Task: estimate the rev-vdW-DF2 result for the band of the rock of CH3 bonded to N (the 2nd highest in wavenumber of 3 such; 3 modes per cell) at the reacting site after the step Ge-O-H* + Hf(NMe2)4 → Ge-O-Hf(NMe2)3* + HNMe2 (earlier: GeCl4 binds at O-H and loses Cl as HCl, then H2O replaces the grafted group's Cl with OH, releasing HCl (three times)) on (101) surface of α-cristobalite SiO2 with 4.9 Q³ silanols/nm² (in-plane cell area of 1.6 nm²) (remark: such values missed their lab check in r2SCAN+rVV10; the product may have lower forms).
Answer: harmonic wavenumber (intensity-weighted mean) 1117 cm-1